With r2SCAN+rVV10, we obtain for the potassium iron silver fluoride KFeAgF₆ in C2, no. 5 (remark: doubtful) a calculated widest band gap in the vicinity of the Fermi level of 1.382 eV.

Calculations on the Ge_Ga defect in indium gallium aluminum phosphide InGa₂AlP₄ in P-42m, no. 111 (1 of 8 replaced) with DFT (r2SCAN) yield an a-axis length of 5.586 Å, a cell parameter along the c axis of 5.587 Å, an average distance from the impurity site to the 4 nearest atoms of 2.440 Å and a relative change in mean atomic volume of 1.006 %.

With PET-OMat-S (machine-learned potential), we obtain for the S_Hg (q = 0) defect in HgZn₂S₂Te in P3m1, no. 156 (24-atom simulation cell, with respect to the elemental phases) a defect formation energy of 2.02 eV.

With DFT (r2SCAN), we obtain for the Mo_W (q = 0) defect (site 1 of 2) in niobium tungsten molybdenum carbide NbW₄MoC₆ in P-6m2, no. 187 (48-atom simulation cell, with respect to the elemental phases) a defect formation energy of 0.03 eV.